the pre-reaction complex of the gas-phase protonolysis Hf(N(CH3)2)4 + H2O2 → Hf(N(CH3)2)3(OOH) + HN(CH3)2 (singlet) was studied in ωB97X-D3(BJ), where its separation of the hydrogen and nitrogen atoms between which the reaction forms a bond equals 1.71 Å and its MBO of the H–N bond that forms in the reaction equals 0.12.
the reactant complex (RC) of the protolysis ScBr3(g) + CH3SH(g) → Sc(CH3S)Br2(g) + HBr(g) (singlet) was studied in PBE0-D3(BJ)//ωB97X-D3(BJ) (remark: not checked against measurements), where its enthalpy at 298 K with respect to the infinitely separated reactants equals -116.8 kJ/mol.